Simulation summary

SiGeN2O (Cc) by r²SCAN (remark: doubtful: it includes the strain energy of another functional's geometry) => mixing energy relative to Ge$_{2}$N$_{2}$O and Si$_{2}$N$_{2}$O in the Cmc21 structure 1.798 meV per atom